Calculated properties

With r2SCAN meta-GGA, we obtain for a Zn atom (bonded to 4 O; 2.12 Å from the defect) at an O vacancy (charge +2; the missing O was bonded to 4 Zn; nearest metals Zn at 1.9 Å, Zn at 2.0 Å, Zn at 2.1 Å, Zn at 2.9 Å and Zn at 3.3 Å) in non-crystalline In-Zn oxide of metal composition In:Zn = 1:5 (remark: not checked against measurements; a learned potential made the glass; without the cell's charged background, about 0.2 eV higher per unit of positive charge; with the core hole its sign may differ) an initial-state Zn 1s binding-energy shift (relative to its element's mean in the defect-free film) of -0.12 eV and an initial-state Zn 1s binding-energy shift (relative to the same atom without the defect) of -0.27 eV.